* monoclinic ordered Sr0.25Ca0.75ZrO3 (space group Pm): HSE06 hybrid DFT photon energy at which the absorption coefficient reaches 10 μm⁻¹ 5.934 eV, R(589 nm) 11.22 %, refractive index n (λ = 589 nm) 2.008, Im(ñ) at 589 nm 0.000, refractive index n (λ = 193 nm) 2.788, Im(ñ) at 193 nm 0.469
* tetragonal InLa3Mg2 (space group P4/mmm), (1 1 0) facet, 8.3-Å-thick slab: r2SCAN+rVV10 work function Φ 3.35 eV
* Cd2HgSeTe2 (space group I-4m2): r2SCAN meta-GGA bulk modulus B 44 GPa
* 2H-NbS2 (space group P63/mmc): optB88-vdW average DOS within approximately ±0.4 eV of the Fermi level 0.719 states/eV per atom
* monoclinic TaHf2Mg3N6 (space group C2/m), neutral Hf vacancy (V_Hf), 36-atom host supercell: SOGGA average DOS within approximately ±0.4 eV of the Fermi level 0.277 states/eV per atom
* SrCuBiSe3 (space group P21/m), (010) surface, 4.1 Å film: DFT (PBEsol) computed bandgap energy 1.34 eV
* trigonal FeRbO6I (space group P312), (11-20) facet, 7.5-Å-thick slab: DFT (PBEsol) E_vac − E_CBM 6.13 eV
* Ruddlesden-Popper Sr2TiO4 (space group I4/mmm), Mn substituting for Ti, 1 in 5: r2SCAN meta-GGA total magnetic moment per cell 3 μB
* tetragonal Sn2Pd2Ba (space group P4/nmm), (1 0 0) facet, 7.1-Å-thick slab: DFT (PBEsol) work function Φ 3.55 eV
* RuAl6Si2 (space group P31m), neutral Al-on-Si antisite, 27-atom cell, from the pure elements: r2SCAN+SOC E_f 0.42 eV
* tetragonal Al5Rh4Ru (space group P4/mmm), (1 0 1) facet, 8.7-Å-thick slab: HSE06 hybrid DFT work function Φ 3.73 eV
* baddeleyite-type TiO2 (space group P2_1/c), substitutional Na on the Ti site (Na_Ti), 1 out of 8: HSE06 hybrid DFT (remark: doubtful: it includes the strain energy of another functional's geometry) substitution energy 10.73 eV
* orthorhombic BaSi6 (space group Cmcm), neutral B interstitial (B_i), 28-atom host supercell: r2SCAN meta-GGA largest displacement of a host atom 0.251 Å
* rhombohedral YbTlS2 (space group R-3m), neutral H interstitial (H_i), 28-atom host supercell: r2SCAN meta-GGA largest displacement of a host atom 0.386 Å
* monoclinic ZrYBa2O6 (space group C2/m), neutral O vacancy (V_O) (5-fold site), 30-atom cell, μi = μi(pure element): MACE-MPA-0 (machine-learned potential) E_f -0.33 eV
* MgZn2Te3 (space group I-4m2), (100) surface, 10.9 Å film: HISS E_vac − E_CBM 3.11 eV